Calculated properties

* Al2Cu3Ag2 (C2/m): MACE-MPA-0 (machine-learned potential) lowest optical phonon at the zone centre (negative if imaginary) 77.08 cm⁻¹
* VTiCSi (Pmm2), neutral C vacancy defect, 32-atom supercell: r2SCAN mean outward shift of the defect site's first shell of neighbours 0.050 Å, largest shift of a host atom 0.119 Å
* Zr2Sn (Pnma), (001) surface, 9.1 Å film: r2SCAN density of states within about 0.2 eV of the Fermi level 1.004 states/eV per atom
* GaAl6PAs6 (R3m), neutral As vacancy (site 2 of 6), 42-atom cell: PBEsol (remark: doubtful: the moment doesn't fit the electron count, so bands are partly filled on this k-mesh) net spin moment of the cell 0.753 μB, largest spin moment on one atom 0.083 μB